BaAu2O4 (space group I41/a), neutral Ba vacancy, 28-atom cell | PBE0 | calculated largest spacing between adjacent energy levels near the Fermi level: 2.273 eV | calculated energy gap between occupied and unoccupied states: 0.000 eV | net spin magnetisation per cell: 2 Bohr magnetons | highest spin moment of any atom: 0.149 Bohr magnetons
PbBr2 (space group P42/mnm), (100) surface, 10.6 Å film | PBEsol | average nearest-neighbor distance ⟨d_NN⟩: 2.917 angstrom | film thickness t from the outermost nuclear positions: 8.955 angstrom | minimum atomic pair distance r_min: 2.880 angstrom
AsCo (space group No. 62), neutral cobalt-on-arsenic antisite defect, As-rich limit, 32-atom supercell | PBE | formation enthalpy: 2.31 eV
HfZrO4 (space group P21) | r²SCAN+rVV10 | calculated E_gap: 4.23 eV